{"compound": "triclinic C9H5N", "space_group": "P-1", "system": "-0.75% biaxial strain in the (001) plane", "method": "rVV10", "remark": "doubtful", "effective mass of electrons [m₀]": 1.31}